Simulation summary

According to r2SCAN, BaZn(PO4)F [Cc] has an energy of formation of -2.8 eV per atom.